Computed values

Within r2SCAN+rVV10, an In atom (bonded to 3 N, and to 2 O of the surface) of intact adsorbed In(NMe2)3 on bare non-crystalline InGaZnO4 (surface coverage 0.86 nm⁻²) (remark: one small patch, and a learned potential made the glass) is found to have a minimum In–N bond length of 2.24 Å, a length of the longest indium–nitrogen bond of 2.31 Å, a shortest In(adsorbate)–O(surface) bond length of 2.14 Å, a distance from In to the farthest surface O atom bonded to it of 2.18 Å and a z − z(top heavy atom of the adsorbate-free surface) of 0.1 Å.